Computed values

## CoWP (space group Pnma), (010) surface, 3.8 Å film
LDA results
workfunction: 4.85 eV

## CsBaI$_{3}$ (space group Pnma, No. 62), (001) slab, slab thickness = 10.1 Å
r²SCAN results
computed band gap: 4.17 eV

## ordered GaTe$_{0.5}$Se$_{0.5}$ (space group R3m, No. 160)
PET-MAD-S 1.6+D3(BJ) (machine-learned potential) results
mean atomic volume: 27.3 Å³ per atom

## NaAg$_{2}$Cu$_{3}$Cl$_{6}$ (space group P31m, No. 157)
PBE+rVV10L results
remark: doubtful: it includes the strain energy of another functional's geometry
ΔE$_{mix}$ vs. P3m1 AgCuCl$_{2}$ and P3m1 NaCuCl$_{2}$: -3.593 meV atom⁻¹